First-principles data

amorphous GeTeSe (atomic ratio Ge:Te:Se = 5:62:33) by r2SCAN+rVV10 (remark: a learned potential made the glass) => harmonic heat capacity (100 K) 0.185 J/(g K), harmonic heat capacity (150 K) 0.206 J/(g K), harmonic heat capacity (200 K) 0.215 J/(g K), harmonic heat capacity (250 K) 0.220 J/(g K), harmonic heat capacity (300 K) 0.223 J/(g K), harmonic heat capacity (400 K) 0.225 J/(g K)